Formula & Symmetry & Case & Theory & Lowest ω$_{opt}$(Γ) (< 0 if imaginary) [cm-1] \\
\hline
ZnCdMg$_2$O$_4$ & P4mm, #99 & -0.8% strain applied along the [110] axis & MACE-MPA-0 (machine-learned potential) & 79.17 \\
TlSe-type thallium indium disulfide & I4/mcm, #140 & - & DFT-PBEsol & 13.05 \\
Ga$_7$P$_6$As & R3m, #160 & - & PET-MAD-S 1.6 (machine-learned potential) & 41.61 \\
TiSiO4 & Fmmm & - & SevenNet-0 (machine-learned potential) & -82.29 \\
NiPt$_2$Co & R$\bar{3}$m, #166 & - & PET-OMat-S (machine-learned potential) & 56.12 \\
La3Ge2N3O4 & I-4m2 & - & SevenNet-0 (machine-learned potential) & -102.4 \\
L12 NiAu3 & Pm-3m & - & DFT-PBEsol & 91.39 \\
TlInPAs & Pmm2 & - & DFT-PBE & 39.77 \\
In$_2$SeS & R3m, #160 & - & PBE+D3(BJ) & 41.69 \\
CdCl2-type nickel chloride & - & - & DFT (LDA) & 186.8 \\
3R-MoS2 & R3m & at 2 GPa & PET-MAD-S 1.6+D3(BJ) (machine-learned potential) & 266.9 \\
LiO$_4$Cl & Cmcm, #63 & - & MACE-MPA-0 (machine-learned potential) & -42.63 \\